Task: estimate the r2SCAN+rVV10 result for (NH₄)₄Rh(NO₃)Cl₆ (space group R32).
Answer: mean Bader basin volume (Rh) 13.2 Å³, mean Bader basin volume (O) 15.6 Å³, mean Bader basin volume (N) 12.6 Å³, mean Bader basin volume (H) 2.7 Å³ and mean Bader basin volume (Cl) 27.3 Å³

Task: estimate the r2SCAN+rVV10 result for C₂₁H₁₄O₅ (space group P1̄).
Answer: mean Bader basin volume (C) 9.1 Å³, mean Bader basin volume (H) 6.2 Å³ and mean Bader basin volume (O) 15.4 Å³

Task: estimate the r²SCAN result for CaScGaS₄ (space group Imma).
Answer: mean Bader basin volume (Ca) 12.4 Å³, mean Bader basin volume (Sc) 10.4 Å³, mean Bader basin volume (Ga) 13.1 Å³ and mean Bader basin volume (S) 29.3 Å³

Task: estimate the r²SCAN result for NbNi5Cu2 (space group I4/mmm).
Answer: mean Bader basin volume (Nb) 12.0 Å³, mean Bader basin volume (Ni) 11.5 Å³ and mean Bader basin volume (Cu) 11.1 Å³

Q: What does r²SCAN give for CaHf₂N₃ (space group Immm)?
A: The mean Bader basin volume (Ca) is 13.4 Å³, the mean Bader basin volume (Hf) is 12.1 Å³ and the mean Bader basin volume (N) is 15.6 Å³.

Q: What does r²SCAN give for Ca₃AgGa₃Sn₂ (space group P6̄2m)?
A: The mean Bader basin volume (Ca) is 14.6 Å³, the mean Bader basin volume (Ag) is 25.4 Å³, the mean Bader basin volume (Ga) is 23.3 Å³ and the mean Bader basin volume (Sn) is 36.0 Å³.

Task: estimate the r²SCAN result for Pd2PtSi (space group Fmmm).
Answer: mean Bader basin volume (Pd) 15.1 Å³, mean Bader basin volume (Pt) 17.9 Å³ and mean Bader basin volume (Si) 9.8 Å³

Task: estimate the r2SCAN+rVV10 result for Sr₄PdBi₈ (space group Pmm2).
Answer: mean Bader basin volume (Sr) 20.8 Å³, mean Bader basin volume (Pd) 23.7 Å³ and mean Bader basin volume (Bi) 38.5 Å³